Within rev-vdW-DF2, Hf(NH₂)Cl₂(ad) → Hf(HCl)(NH)Cl(ad) on HfN(100) (Hf/N-terminated) (remark: this method puts whole depositions too far uphill) is found to have a ΔrE for separately adsorbed species of 2.15 eV.

Within optB88-vdW//rev-vdW-DF2, *HCHO → *HCO + *H on PF₃*-precovered Ir(111), 2.9 PF₃* nm⁻² (slab cell with a surface area of 1.03 nm²) (remark: not checked against measurements) is found to have a ΔrE for separately adsorbed species of -0.57 eV.

Within RPBE//rev-vdW-DF2, the reaction C2* → 2 C* on Si-terminated Mo5Si3(110) (remark: not checked against measurements) is found to have a ΔrE for separately adsorbed species of 0.08 eV.

Within PBE0-D3(BJ) on r2SCAN+rVV10 geometries, the reaction Si-O + HBr → Si-Br + H-O of one molecule with one Si-O bond in BPSG (Si₂₈B₆P₄O₇₅ model, Si:B:P = 14:3:2) (scissile bond 1.62 Å, one site picked for a low-lying TS, Si reaction center bound to 4 O, departing O bound to 1 B and 1 Si at 123° from the scissile bond) (remark: the same calculation in r2SCAN+rVV10 missed its lab check on reaction energies; the glass is a bond-switching model; other bonds change too) is found to have an energy of reaction from the separated gas molecule and glass, negative when energetically favored of 0.50 eV.

The reaction N-H* + SnCl4 → N-SnCl3* + HCl (first ligand exchange) on β-Si₃N₄(0001) with respective NH₂ and NH surface densities of 6.0 and 6.0 nm⁻² (A_cell = 1.50 nm²) was studied in HSE06-D3(BJ)//r2SCAN+rVV10 with a ωB97M-V cluster correction (remark: not checked against measurements), where its net energy change from isolated reactants to isolated products equals 0.03 eV, its reaction energy ΔEr before product desorption, referenced to the separated reactants equals -0.03 eV and its desorption energy E_des of the gaseous product equals 0.06 eV.

The reaction Sn-O-H* + SiMe3(NMe2) → Sn-O-SiMe3* + HNMe2 (next cycle's ligand exchange; following O-H* + SnCl4 → O-SnCl3* + HCl and then O-SnCl3* + H2O → O-SnCl2(OH)* + HCl and then O-SnCl2(OH)* + H2O → O-SnCl(OH)2* + HCl and then O-SnCl(OH)2* + H2O → O-Sn(OH)3* + HCl; the grafted Sn is bonded to one O and one OH of the surface) on α-cristobalite SiO₂(101) slab with 4.9 single Si–OH groups per square nanometer of surface (A_cell = 1.63 nm²) was studied in HSE06-D3(BJ)//r2SCAN+rVV10 (remark: not checked against measurements; the reference surface relaxed to a lower form; the starting fragment isn't quite the equation's), where its net energy change from isolated reactants to isolated products equals -0.88 eV, its reaction energy ΔEr before product desorption, referenced to the separated reactants equals -1.19 eV and its desorption energy E_des of the gaseous product equals 0.31 eV.

Within rev-vdW-DF2, the reaction CH3CH(CH3)NC(CH2)NCH(CH3)CH3* → CH3CH(CH3)NC(CH2)NC(CH3)CH3* + H* on Al/Cu-terminated η2-CuAl(001) (axes b < c < a) (remark: not checked against measurements) is found to have a ΔrE for separately adsorbed species of 0.60 eV.

Within optB88-vdW//rev-vdW-DF2, the reaction SiH3SiHSiH3* → SiH3SiH* + SiH3* on Si-terminated HfSi(210) (axes b < c < a) (remark: not checked against measurements; an adsorbate has partly split) is found to have a ΔrE for separately adsorbed species of -0.07 eV.